Computed values

We ran r2SCAN+rVV10 on Pm-3m LaPd3(111) on Pm-3m YPd3(111) and found that its work of separation is 3.24 J/m2, its shortest nearest-neighbour distance across the interface is 2.92 Å and its V_CPD is -0.595 eV.